According to r²SCAN, orthorhombic Cu2AlB2 (space group Cmmm) has a formation energy of 0.20 eV per atom.

According to HSE06, orthorhombic AlGaSe3 (space group Pmm2) (2:2 superlattice) has a mean distance from Al to its 4 nearest neighbours of 2.408 Å.

At the HSE06 level, Mg2La3Sn (space group Cmmm) shows a density of states within about 0.4 eV of the Fermi level of 0.679 states/eV per atom.

At the GGA-PBEsol level, tetragonal Sn3Te (space group P4/mmm) shows a calculated band gap of 0.00 eV.

According to LDA, orthorhombic Pt2Ag5Au5 (space group Pmmm) (1:1 superlattice) has a density of states within about 0.4 eV of the Fermi level of 0.389 states/eV per atom.

At the HSE06 level, monoclinic ordered SrMg0.5Zn0.5PF (space group P21/m) (2:2 superlattice) shows an onset of strong absorption (10 per μm) of 3.601 eV, a reflectance at 589 nm of 19.26 %, a refractive index at 589 nm of 2.564, an extinction coefficient at 589 nm of 0.000, a refractive index at 193 nm of 1.484 and an extinction coefficient at 193 nm of 2.446.

According to GGA-PBEsol, triclinic ordered CaMgTa0.5Nb0.5N3 (space group P1) (2:2 superlattice) has an electron effective mass of 0.57 electron masses.

At the HISS level, monoclinic Pd3Pt3Cu4 (space group P2/m) (1:1 superlattice) shows a calculated band gap of 0.00 eV.